Computed values

a mean-field microkinetic model on r²SCAN+rVV10//rev-vdW-DF2 (worse than guessing on published processes) gives thermal ALD of Mo on Mo(321) from Mo(CH2CHCH2)Cp(CO)2, then NH3 (doses: 10 Pa for 2 s then 100 Pa for 10 s, with 5 s purges) (remark: this model missed its lab check; every site acts as a step edge in the model; the precursor already loosens a ligand as it lands; the model has no sink for the precursor's carbon, so any that stays limits growth; saturation is unsure, as dense layers rebuild the surface; no growth of Mo, with solid C favoured; that may be false, as this functional puts deposition too far uphill) a net Mo loading per cycle at T = 100 °C of 0.00 atoms/nm², a net Mo loading per cycle at T = 200 °C of 0.00 atoms/nm², a net Mo loading per cycle at T = 300 °C of 0.00 atoms/nm² and a net Mo loading per cycle at T = 400 °C of 0.00 atoms/nm².